Computed values

Zr4CN3 [P-3m1], (11-20) surface, 4.8 Å film | DFT (PBEsol) | work function: 3.50 eV
tetragonal Mg2La3In [P4/mmm], (110) facet, 5.5 Å thick | DFT (PBEsol) | work function: 3.58 eV
hexagonal La3Ir2PtSn3 [P-62m], (10-10) facet, 6.5 Å thick | v2-sregTM | work function: 2.63 eV
CoNi2, (001) film, approximately 12 Å thick, {111} in cubic notation | DFT (PBEsol) | work function: 5.19 eV
Ti2RuNi2Al5 [P4/mmm], (110) surface, 4.1 Å film | HSE06 hybrid DFT | work function: 4.34 eV
rhombohedral In2TeSe [R-3m], (11-20) facet, 4.2 Å thick | GAM | work function: 4.73 eV
tetragonal RuIr5 [P4/mmm], (110) facet, 5.7 Å thick | r2SCAN meta-GGA | work function: 5.29 eV
hexagonal CaScB4 [P6/mmm], (11-20) facet, 6.3 Å thick | DFT (PBEsol) | work function: 3.05 eV
tetragonal TaMo [P4/nmm], (100) facet, 4.8 Å thick | HSE12s | work function: 3.71 eV
Ti3Rh2Pt2 [C2/m], (001) surface, 18.8 Å film | HSE06 hybrid DFT | work function: 4.38 eV
cubic Y3Al [Pm-3m], (111) facet, 10.9 Å thick | optPBE-vdW | work function: 3.61 eV
tetragonal Ca3Mg4La [P4/mmm], (110) facet, 11.1 Å thick | HSE06 hybrid DFT | work function: 3.07 eV
hexagonal Ba4IrCuZn2 [P-6m2], (11-20) facet, 11.1 Å thick | DFT (PBEsol) | work function: 2.62 eV
tetragonal Rh2PtIn [I4/mmm], (100) facet, 8.0 Å thick | HSE06 hybrid DFT | work function: 4.90 eV
tetragonal Cu2STe [I-42d], (110) facet, 3.9 Å thick | r2SCAN meta-GGA | work function: 5.62 eV
hexagonal BaSr2Au6 [P6/mmm], (10-10) facet, 21.4 Å thick | DFT (PBEsol) | work function: 3.64 eV